Computed values

We ran a collision-limit estimate on CCSD(T)//PBE0-D3(BJ) on the gas-phase reaction ZnH(NH2) → ZnH + NH2 (remark: not checked against measurements) and found that its log10 of an upper bound on the high-pressure rate constant in s⁻¹ at 200 °C is -23.4, its log10 of an upper bound on the high-pressure rate constant in s⁻¹ at 300 °C is -16.4 and its log10 of an upper bound on the high-pressure rate constant in s⁻¹ at 400 °C is -11.4.
When the gas-phase reaction TaF2(OH)3 → TaF2(OH)2 + OH is calculated with a collision-limit estimate on r²SCAN-D4//PBE0-D3(BJ) (remark: not checked against measurements), the log10 of an upper bound on the high-pressure rate constant in s⁻¹ at 200 °C is -33.9, the log10 of an upper bound on the high-pressure rate constant in s⁻¹ at 300 °C is -24.7 and the log10 of an upper bound on the high-pressure rate constant in s⁻¹ at 400 °C is -18.3.
We ran a collision-limit estimate on ωB97M-V//PBE0-D3(BJ) on the gas-phase reaction WCl5(OMe) → WCl5 + OMe (remark: not checked against measurements; unsure, as CCSD(T) disagrees; spin-orbit coupling is treated only roughly) and found that its log10 of an upper bound on the high-pressure rate constant in s⁻¹ at 200 °C is -8.1, its log10 of an upper bound on the high-pressure rate constant in s⁻¹ at 300 °C is -3.4 and its log10 of an upper bound on the high-pressure rate constant in s⁻¹ at 400 °C is -0.2.
We ran a collision-limit estimate on r²SCAN-D4//PBE0-D3(BJ) on the gas-phase reaction TaEtF4 → TaEtF3 + F (remark: not checked against measurements) and found that its log10 of an upper bound on the high-pressure rate constant in s⁻¹ at 200 °C is -48.3, its log10 of an upper bound on the high-pressure rate constant in s⁻¹ at 300 °C is -36.8 and its log10 of an upper bound on the high-pressure rate constant in s⁻¹ at 400 °C is -28.7.
We ran a collision-limit estimate on r²SCAN-D4//PBE0-D3(BJ) on the gas-phase reaction MgCl → Mg + Cl (remark: not checked against measurements) and found that its log10 of an upper bound on the high-pressure rate constant in s⁻¹ at 200 °C is -23.9, its log10 of an upper bound on the high-pressure rate constant in s⁻¹ at 300 °C is -17.2 and its log10 of an upper bound on the high-pressure rate constant in s⁻¹ at 400 °C is -12.6.
We ran a collision-limit estimate on ωB97M(2)//PBE0-D3(BJ) on the gas-phase reaction GeMe3(OAc) → GeMe3 + OAc (remark: not checked against measurements) and found that its log10 of an upper bound on the high-pressure rate constant in s⁻¹ at 200 °C is -28.9, its log10 of an upper bound on the high-pressure rate constant in s⁻¹ at 300 °C is -20.4 and its log10 of an upper bound on the high-pressure rate constant in s⁻¹ at 400 °C is -14.5.
We ran a collision-limit estimate on PBE0-D3(BJ) on the gas-phase reaction BCl3 → BCl2 + Cl (remark: not checked against measurements) and found that its log10 of an upper bound on the high-pressure rate constant in s⁻¹ at 200 °C is -36.4, its log10 of an upper bound on the high-pressure rate constant in s⁻¹ at 300 °C is -27.0 and its log10 of an upper bound on the high-pressure rate constant in s⁻¹ at 400 °C is -20.5.
When the gas-phase reaction MoBr3 → MoBr2 + Br is calculated with a collision-limit estimate on CCSD(T)//PBE0-D3(BJ) (remark: not checked against measurements), the log10 of an upper bound on the high-pressure rate constant in s⁻¹ at 200 °C is -18.3, the log10 of an upper bound on the high-pressure rate constant in s⁻¹ at 300 °C is -12.1 and the log10 of an upper bound on the high-pressure rate constant in s⁻¹ at 400 °C is -7.8.
When the gas-phase reaction ZrF2Cl2 → ZrF2Cl + Cl is calculated with a collision-limit estimate on ωB97M-V//PBE0-D3(BJ) (remark: not checked against measurements), the log10 of an upper bound on the high-pressure rate constant in s⁻¹ at 200 °C is -36.7, the log10 of an upper bound on the high-pressure rate constant in s⁻¹ at 300 °C is -27.4 and the log10 of an upper bound on the high-pressure rate constant in s⁻¹ at 400 °C is -20.8.
When the gas-phase reaction [Ge(OtBu)2]2 → 2 Ge(OtBu)2 is calculated with a collision-limit estimate on PBE0-D3(BJ) (remark: not checked against measurements; at the collision or kT/h limit), the log10 of an upper bound on the high-pressure rate constant in s⁻¹ at 400 °C is 13.1.
When the gas-phase reaction Al(OSiMe3)3 → Al(OSiMe3)2 + OSiMe3 is calculated with a collision-limit estimate on CCSD(T)//PBE0-D3(BJ) (remark: not checked against measurements), the log10 of an upper bound on the high-pressure rate constant in s⁻¹ at 200 °C is -42.5, the log10 of an upper bound on the high-pressure rate constant in s⁻¹ at 300 °C is -31.5 and the log10 of an upper bound on the high-pressure rate constant in s⁻¹ at 400 °C is -23.7.
When the gas-phase reaction ScCp2(NHtBu) → ScCp2 + NHtBu is calculated with a collision-limit estimate on PBE0-D3(BJ) (remark: not checked against measurements), the log10 of an upper bound on the high-pressure rate constant in s⁻¹ at 200 °C is -15.9, the log10 of an upper bound on the high-pressure rate constant in s⁻¹ at 300 °C is -9.5 and the log10 of an upper bound on the high-pressure rate constant in s⁻¹ at 400 °C is -5.0.
When the gas-phase reaction [In(vinyl)3]2 → 2 In(vinyl)3 is calculated with a collision-limit estimate on ωB97M(2)//PBE0-D3(BJ) (remark: not checked against measurements), the log10 of an upper bound on the high-pressure rate constant in s⁻¹ at 200 °C is 10.0, the log10 of an upper bound on the high-pressure rate constant in s⁻¹ at 300 °C is 11.6 and the log10 of an upper bound on the high-pressure rate constant in s⁻¹ at 400 °C is 12.6.
When the gas-phase reaction Sn(OMe)2 → Sn(OMe) + OMe is calculated with a collision-limit estimate on CCSD(T)//PBE0-D3(BJ) (remark: not checked against measurements), the log10 of an upper bound on the high-pressure rate constant in s⁻¹ at 200 °C is -19.8, the log10 of an upper bound on the high-pressure rate constant in s⁻¹ at 300 °C is -13.1 and the log10 of an upper bound on the high-pressure rate constant in s⁻¹ at 400 °C is -8.5.
We ran a collision-limit estimate on ωB97M(2)//PBE0-D3(BJ) on the gas-phase reaction TiCl3(acac) → TiCl2(acac) + Cl (acac: acetylacetonato) (remark: not checked against measurements) and found that its log10 of an upper bound on the high-pressure rate constant in s⁻¹ at 200 °C is -16.7, its log10 of an upper bound on the high-pressure rate constant in s⁻¹ at 300 °C is -10.8 and its log10 of an upper bound on the high-pressure rate constant in s⁻¹ at 400 °C is -6.7.
We ran a collision-limit estimate on PBE0-D3(BJ) on the gas-phase reaction TiCl3(iPr-amd) → TiCl3 + iPr-amd (iPr-amd: N,N'-diisopropylacetamidinato) (remark: not checked against measurements) and found that its log10 of an upper bound on the high-pressure rate constant in s⁻¹ at 200 °C is -16.8, its log10 of an upper bound on the high-pressure rate constant in s⁻¹ at 300 °C is -10.3 and its log10 of an upper bound on the high-pressure rate constant in s⁻¹ at 400 °C is -5.8.
We ran a collision-limit estimate on r²SCAN-D4//PBE0-D3(BJ) on the gas-phase reaction MoO2Cl2(SMe2) → MoO2Cl2 + Me2S (remark: not checked against measurements) and found that its log10 of an upper bound on the high-pressure rate constant in s⁻¹ at 200 °C is 12.0 and its log10 of an upper bound on the high-pressure rate constant in s⁻¹ at 300 °C is 13.1.
When the gas-phase reaction SeMeEt → SeMe + Et is calculated with a collision-limit estimate on CCSD(T)//PBE0-D3(BJ) (remark: not checked against measurements), the log10 of an upper bound on the high-pressure rate constant in s⁻¹ at 200 °C is -9.6, the log10 of an upper bound on the high-pressure rate constant in s⁻¹ at 300 °C is -4.6 and the log10 of an upper bound on the high-pressure rate constant in s⁻¹ at 400 °C is -1.2.
When the gas-phase reaction [V(OiPr)4]2 → 2 V(OiPr)4 is calculated with a collision-limit estimate on r²SCAN-D4//PBE0-D3(BJ) (remark: not checked against measurements; a ground state's spin is unsure; at the collision or kT/h limit), the log10 of an upper bound on the high-pressure rate constant in s⁻¹ at 300 °C is 13.1.
We ran a collision-limit estimate on r²SCAN-D4//PBE0-D3(BJ) on the gas-phase reaction AlCl2(Me-amd) → AlCl(Me-amd) + Cl (Me-amd: N,N'-dimethylacetamidinato) (remark: not checked against measurements; a structure keeps a stray imaginary mode) and found that its log10 of an upper bound on the high-pressure rate constant in s⁻¹ at 200 °C is -39.3, its log10 of an upper bound on the high-pressure rate constant in s⁻¹ at 300 °C is -29.4 and its log10 of an upper bound on the high-pressure rate constant in s⁻¹ at 400 °C is -22.5.
We ran a collision-limit estimate on r²SCAN-D4//PBE0-D3(BJ) on the gas-phase reaction IrCp(CO)2 → Ir(CO)2 + Cp (remark: not checked against measurements; spin-orbit coupling is treated only roughly) and found that its log10 of an upper bound on the high-pressure rate constant in s⁻¹ at 200 °C is -23.3, its log10 of an upper bound on the high-pressure rate constant in s⁻¹ at 300 °C is -15.9 and its log10 of an upper bound on the high-pressure rate constant in s⁻¹ at 400 °C is -10.7.
We ran a collision-limit estimate on ωB97M(2)//PBE0-D3(BJ) on the gas-phase reaction V(iBu)4 → V(iBu)3 + iBu (remark: not checked against measurements) and found that its log10 of an upper bound on the high-pressure rate constant in s⁻¹ at 200 °C is -1.4, its log10 of an upper bound on the high-pressure rate constant in s⁻¹ at 300 °C is 2.4 and its log10 of an upper bound on the high-pressure rate constant in s⁻¹ at 400 °C is 5.1.
We ran a collision-limit estimate on ωB97M-V//PBE0-D3(BJ) on the gas-phase reaction ZnCl(SH) → ZnCl + SH (remark: not checked against measurements) and found that its log10 of an upper bound on the high-pressure rate constant in s⁻¹ at 200 °C is -21.5, its log10 of an upper bound on the high-pressure rate constant in s⁻¹ at 300 °C is -14.8 and its log10 of an upper bound on the high-pressure rate constant in s⁻¹ at 400 °C is -10.1.
We ran a collision-limit estimate on r²SCAN-D4//PBE0-D3(BJ) on the gas-phase reaction Te(nPr)Cl → TeCl + nPr (remark: not checked against measurements; spin-orbit coupling is treated only roughly) and found that its log10 of an upper bound on the high-pressure rate constant in s⁻¹ at 200 °C is -3.0, its log10 of an upper bound on the high-pressure rate constant in s⁻¹ at 300 °C is 0.8 and its log10 of an upper bound on the high-pressure rate constant in s⁻¹ at 400 °C is 3.4.